Formula; Symmetry; Case; Functional; Remark; Surface energy [J/m^2]
(010)-oriented Ga4P2AsSb surface; Cm, No. 8; 4.0 Å thin film; LDA; doubtful: it includes the strain energy of another functional's geometry; 0.64
(010)-oriented NiSi surface; Pmmn, No. 59; 13.1 Å thin film; r2SCAN; -; 1.78
InAl5; C2/m; (010) surface, 13.6 Å film; PBE; -; 0.88
(110)-oriented FeRu surface; P4/mmm, No. 123; 5.4 Å thin film; PBE; doubtful: it includes the strain energy of another functional's geometry; 3.21